SrCaBiCmO6 (space group P-1, #2) was studied in r²SCAN, where its mean Bader basin volume V_Bader of Sr equals 16.5 Å3, its mean Bader basin volume V_Bader of Ca equals 12.7 Å3, its mean Bader basin volume V_Bader of Bi equals 12.7 Å3, its mean atomic basin volume of curium from Bader analysis equals 16.9 Å3 and its mean Bader basin volume V_Bader of O equals 15.0 Å3.
ScIr2O6 (space group P-31m, #162) was studied in r²SCAN, where its mean Bader basin volume V_Bader of Sc equals 8.7 Å3, its mean Bader basin volume V_Bader of Ir equals 11.6 Å3 and its mean Bader basin volume V_Bader of O equals 11.7 Å3.